crystal & system & theory & remark & result \\
\hline
Co on an interfacial Si site (coincidence interface, Si-terminated CoSi2(111) / Ta-terminated WC-type TaN(0001)) & antisite at an Si site, 2.4 Å from the interface plane, 0.86 nm² of interface per antisite, matching 7:12 surface unit cells, rotated 10.9°, TaN at -2.2% and -2.2% strain & r²SCAN & not checked against measurements; an idealized interface, with no sites tried inside the TaN & segregation energy from substitutional solution in the CoSi2 bulk (negative when the solute is bound) -0.04 eV \\
Sb substituting for Si at the Σ3 (112)[1-10] symmetric tilt boundary in fluorite CoSi2 & Si substitutional site, 2.4 Å off the boundary plane, 1 solute/1.04 nm² & r²SCAN & not checked against measurements & segregation energy from substitutional solution in the CoSi2 bulk (negative when the solute is bound) -0.04 eV \\
B atom occupying an interfacial Si site in the CoSi2(111)/3C-SiC(111) coincidence structure (both slabs Si-terminated) & on the highest-compression Si site, 1 solute per 1.10 nm², 9:13 surface-cell ratio, 13.9° in-plane rotation, SiC under 1.5% and 1.5% strain & r²SCAN & not checked against measurements; an idealized interface, with no sites tried inside the SiC & segregation energy from substitutional solution in the CoSi2 bulk (negative when the solute is bound) -0.02 eV \\
Mn substituting for Co at the coincidence interface of Si-terminated CoSi2(111) with β-Si3N4(0001) & one solute atom per 0.49 nm², matched at 4:1 surface cells, rotated by 0°, Si3N4 strained by -1.2% and -1.2% & PBEsol & not checked against measurements; an idealized interface, with no sites tried inside the Si3N4 & solute binding energy at the most stable site relative to a substitutional site in bulk CoSi2, negative if bound -0.51 eV \\
substitutional B on the Si site at the Si-terminated CoSi2(111)/Ru(0001) coincidence interface & substituting on the most open Si site, one solute atom per 0.86 nm², matched at 7:13 surface cells, rotated by 5.2°, Ru strained by 2% and 2% & r²SCAN & not checked against measurements; an idealized interface, with no sites tried inside the Ru & segregation energy from substitutional solution in the CoSi2 bulk (negative when the solute is bound) 0.09 eV \\
substitutional Co on the Si site at the Si-terminated CoSi2(111)/Ti(0001) coincidence interface & substituting on the most compressed Si site, one antisite atom per 0.86 nm², matched at 7:12 surface cells, rotated by 10.9°, Ti strained by -2.2% and -2.2% & r²SCAN & not checked against measurements; an idealized interface, with no sites tried inside the Ti; the partner has distorted; the host has moments that may be an artifact; the interface was relaxed in a higher electronic state & segregation energy from substitutional solution in the CoSi2 bulk (negative when the solute is bound) -0.27 eV \\